SOGGA11 predicts that neutral antisite Co on the Pt sublattice in Co2Pt (Pnma) (24-site supercell) has a density of states N(E) averaged over approximately EF ± 0.4 eV of 1.222 states/eV per atom, a DOS spin polarization near EF of -56.82 %, a total magnetic moment per cell of 32.19 Bohr magnetons and a highest spin moment of any atom of 1.800 Bohr magnetons.